DFT results

ωB97M-V/SMD//B3LYP-D4 predicts that the second transition state in the aqueous oxidation of the Ge-Ge bond of GeH(OH)2-GeH3 (a cluster model of germanium) by H2O2 with HF (3 further explicit waters, etchant at 1 mol/L, its parts already together, multistep oxidation; at this point: Ge-F forms) has a Wiberg bond index of the Ge–Ge bond to the leaving group of 0.91, a net atomic charge of the germanium centre from intrinsic atomic orbitals of 1.00 e, a leaving Ge atom charge (IAO) of 0.25 e and a Wiberg bond index of the forming Ge–F bond of 0.18. ωB97M-V/SMD//B3LYP-D4 predicts that the first transition state in the aqueous cleavage of the Ge-Ge bond of Ge(GeH3)(OH)2-GeH3 (a cluster model of germanium) by F⁻ (no further explicit waters, etchant at 1 mol/L, associative path; at this point: Ge-F forms) has a Wiberg bond index of the Ge–Ge bond to the leaving group of 0.92, a net atomic charge of the germanium centre from intrinsic atomic orbitals of 0.95 e, a leaving Ge atom charge (IAO) of 0.23 e and a Wiberg bond index of the forming Ge–F bond of 0.08. ωB97M-V/SMD//B3LYP-D4 predicts that the transition state in the aqueous oxidation of the Ge-Ge bond of GeH2(GeH3)-GeH3 (a cluster model of germanium) by HO2⁻ (2 further explicit waters, etchant at 1 mol/L, one-step oxidation; at this point: 2 Ge-O bonds form, Ge-Ge breaks, O-O breaks and H transfer) has a Wiberg bond index of the Ge–Ge bond to the leaving group of 0.70, a net atomic charge of the germanium centre from intrinsic atomic orbitals of 0.34 e, a leaving Ge atom charge (IAO) of 0.32 e and a Wiberg bond index of the forming Ge–O bond of 0.36.